Calculated properties

HfCl4 adsorbed on amorphous WO3 slab with a surface OH density of 4.1 per nm², modeling the native oxide on tungsten (1.46 nm² cell) was studied in transition-state theory on rev-vdW-DF2//r2SCAN+rVV10 (remark: not checked against measurements; one patch of a glass that a learned potential made), where its Arrhenius activation energy of molecular desorption (250 °C) equals 0.94 eV, its log10 of the rate constant of molecular desorption in s⁻¹ (150 °C) equals 6.1, its log10 of the rate constant of molecular desorption in s⁻¹ (250 °C) equals 8.3, its log10 of the rate constant of molecular desorption in s⁻¹ (350 °C) equals 9.7 and its log10 of the rate constant of molecular desorption in s⁻¹ (450 °C) equals 10.7.

Within transition-state theory on r2SCAN+rVV10, the reaction [C6H17N2Si]* + Mo(CO)6 → [C6H17N2Si]Mo(CO)5* + CO at a full inhibitor layer of bis(dimethylamino)dimethylsilane (bound by SiMe2(NMe2)2 → SiC6H17N2* + ½ H2; 2.0 per nm²) on bare Mo(110) (1.54 nm² cell, gas at 10 Pa) (remark: not checked against measurements; an unconfirmed saddle; other bonds change too; with estimated vibrations) is found to have a log10 of the net rate per site in s⁻¹, ignoring competing reactions (150 °C) of -20.6, a log10 of the net rate per site in s⁻¹, ignoring competing reactions (250 °C) of -17.1 and a log10 of the net rate per site in s⁻¹, ignoring competing reactions (350 °C) of -14.7.

The hafnium–vacancy complex (HfIn–VIn) in InGaZnO4 (space group P2/m, no. 10) (Ga and Zn ordered in rows, charge -1, spin 1/2, on the In site with 6 O at a mean 2.19 Å and the In site with 6 O at a mean 2.19 Å, about C1 symmetry, nucleus: In with 6 O at 2.13 to 2.21 Å, 5.06 Å from the atom with the most spin) was studied in r2SCAN on HSE06 geometries (remark: the isotropic part lacks core polarization), where its isotropic ¹¹⁵In hyperfine coupling a equals -7.59 MHz and its axial ¹¹⁵In hyperfine coupling b (A∥ = a + 2b) equals 0.28 MHz.

Within r2SCAN molecular dynamics, the recoil ejection of Ge from the surface of clean Si0.5Ge0.5(100) with the p(2×2) buckled-dimer reconstruction (kick along the outward normal to the Ge atom, which has 2 Ge-Ge and 1 Ge-Si bonds to the surface and is outermost, 1.22 nm² cell at 0 K, one trajectory after a recoil of 7.518 eV) is found to have a rise of the Ge (at 13.26 fs) of 0.58 Å, a rise of the Ge (at 24.39 fs) of 1.03 Å, a rise of the Ge (at 39.78 fs) of 1.56 Å, a rise of the Ge (at 58.18 fs) of 2.08 Å, a rise of the Ge (at 75.94 fs) of 2.52 Å and a rise of the Ge (at 99.55 fs) of 3.01 Å.